Calculated properties

At the optB88-vdW//rev-vdW-DF2 level, the elementary step MoF6* + * → MoF5* + F* on Mo(110) (remark: the same calculation in rev-vdW-DF2 missed its lab check; the saddle is mainly another motion than the bond's breaking) shows a transition-state energy referenced to the vapor-phase reactant of -2.20 eV.